First-principles data

* ZrMoN$_{2}$ (No. 187), +1.5% biaxial strain in the (0001) plane: GGA-PBEsol strain normal to the (0001) plane -0.823 %
* ordered Ge$_{0.125}$Si$_{0.875}$ (No. 146), +1.6% biaxial strain in the (0001) plane: GGA-PBEsol strain normal to the (0001) plane -0.911 %
* Ca$_{2}$LaFeO$_{6}$ (No. 148), -1.2% biaxial strain in the (0001) plane: GGA-PBE strain normal to the (0001) plane 0.833 %
* Pb5SSe2Te2 (R3m), -1.2% biaxial strain in the (0001) plane: GGA-PBEsol strain normal to the (0001) plane 1.325 %